[r²SCAN+rVV10] clean TiN(100), reaction [C4H9S]* + WCl5 → Cl* + [C4H9S]WCl4 at a full inhibitor layer of butanethiol (bound by BuSH → C4H9S* + ½ H2; 5.6 per nm²), simulation cell cross-section 1.78 nm² (remark: not checked against measurements; other bonds change too; the reference layer relaxed to a lower form): reaction energy (from the separated reactants to the separated products) = 0.66 eV
[harmonic transition-state theory on rev-vdW-DF2] acetylacetonate release AlH2(acac)* → AlH2* + acac* on copper (111), acac: acetylacetonate (remark: this method missed its lab check on barriers; only an estimate, as no saddle converged; further bonds break past the saddle): log10 of the forward rate constant in s⁻¹ (200 °C) = -7.9, log10 of the forward rate constant in s⁻¹ (300 °C) = -4.1, log10 of the forward rate constant in s⁻¹ (400 °C) = -1.5, log10 of the backward rate constant in s⁻¹ (300 °C, per site at unit coverages) = 11.7, log10 of the reaction probability per collision from the gas (300 °C) = -9.8
[r²SCAN+rVV10] wurtzite-type ZnO(0001) after fluorination to 5.6 bridge-bonded F nm⁻² and subsequent adsorption of 1.8 HF nm⁻², removal of one surface atom as H2O(g), 1.08 nm^2 surface supercell (remark: not checked against measurements; a rebuilt layer, which a real surface needn't reach; an upper bound; the polar slab has an unscreened field): removal energy (at the easiest site found, with any ligands taken from the surface) = 2.21 eV
[r²SCAN ΔSCF on r²SCAN+rVV10 geometries] (101) surface of α-cristobalite SiO2 with a single-silanol density of 4.9 nm⁻², N atom (bonded to 2 C and Ga) of intact adsorbed Ga(NMe2)3, surface concentration Γ = 0.61 nm⁻² (remark: its lab check passed, but had no case like this; at best metastable, as a reacted form is lower): core-level N 1s binding energy (from the vacuum level of the adsorbate-free surface, calibrated to one measured line) = 403.65 eV
[B3LYP-D4/C-PCM] third transition state in the aqueous cleavage of the Si-O bond of SiF2-O in the ring SiF2O(SiH2O)4 (a cluster model of SiO2) by HF2⁻, 3 further explicit waters, etchant at 1 mol/L, associative path; at this point: H transfer: Si-O distance (bond to the leaving group) = 1.869 Å, magnitude of the imaginary frequency = 558 cm-1
[r²SCAN with semicore states] InGaZnO4 in the amorphous state, O atom (bonded to 1 In, 1 Ga and 1 Zn at 1.80 to 2.02 Å), quenched sample no. 3, free of defects (remark: such values missed their lab check; a learned potential made the glass): quadrupole coupling C_Q of ¹⁷O = 5.19 MHz
[harmonic transition-state theory on RPBE//rev-vdW-DF2] *AlH3 → *AlH2 + *H over Mo(110): log10 of the forward rate constant in s⁻¹ (200 °C) = 8.5, log10 of the forward rate constant in s⁻¹ (300 °C) = 9.2, log10 of the forward rate constant in s⁻¹ (400 °C) = 9.7, log10 of the backward rate constant in s⁻¹ (300 °C, per site at unit coverages) = 6.7, log10 of the reaction probability per collision from the gas (300 °C) = 0.0
[LAK with a full core hole on r²SCAN geometries] amorphous oxide of In and Zn in the atomic ratio 1:3, O atom (neighbours Zn at 2.02 Å (which has 4 O), Zn at 2.03 Å (4 O), Zn at 2.08 Å (4 O), In at 2.17 Å (6 O)), non-defective cell, melt-quench realization 4, spectrum broadened by 1 eV, photon energies calibrated using the experimental ZnO peak (remark: not checked against measurements; a learned potential made the glass): peak cross-section of the O K-edge absorption (1st of 3 peaks) = 1.40 Mb, peak cross-section of the O K-edge absorption (2nd of 3 peaks) = 0.61 Mb, peak cross-section of the O K-edge absorption (3rd of 3 peaks) = 0.42 Mb
[ωB97M-V//r²SCAN+rVV10] Si(111) with every top Si atom bearing a single H, etch step (*Si)SiH(OH)2 → *SiH + Si(OH)2(g) (Si(OH)2 leaving), 1.15 nm^2 surface supercell (remark: not checked against measurements): reaction energy (to the adsorbed products, before desorption) = 1.29 eV
[collision-limit rate theory on PBE0-D3(BJ)//ωB97X-D3(BJ)] the gas-phase ligand exchange Ti(CH3)Cl3 + BH3 → TiH(CH3)Cl2 + BH2Cl (remark: not checked against measurements; no saddle was found, and the real rate may be far lower; the pair may be trapped as a complex): log10 of an upper bound on the rate constant in cm³ molecule⁻¹ s⁻¹ (100 °C, high-pressure limit) = -20.5, log10 of an upper bound on the rate constant in cm³ molecule⁻¹ s⁻¹ (200 °C, high-pressure limit) = -17.8, log10 of an upper bound on the rate constant in cm³ molecule⁻¹ s⁻¹ (300 °C, high-pressure limit) = -16.0, log10 of an upper bound on the rate constant in cm³ molecule⁻¹ s⁻¹ (400 °C, high-pressure limit) = -14.7
[RPBE//r²SCAN+rVV10] HfF4 (100), reaction HfH3* + F* + SiH4(g) → HfH4* + SiH3F(g) at a top Hf atom (originally bonded to 6 F), 1.52 nm^2 surface supercell (remark: not checked against measurements): reaction energy of the ligand's uptake = 0.91 eV
[DFT-r2SCAN] rock salt GaN with Lu on 4.17% of the cation sites, stress-free, one quasi-random Ga46Lu2N48 cell (remark: the same calculation in r2SCAN+rVV10 missed its lab check): energy relative to the wurtzite phase = 874.7 meV per formula unit